Calculated properties

MoPd₃Te₂Se₆ (space group P1, #1); PBEsol; density of states within about 0.4 eV of the Fermi level 0.529 states/eV per atom
BeHg2Zn2Se5 (space group R3m); PBEsol; calculated band gap 0.0 eV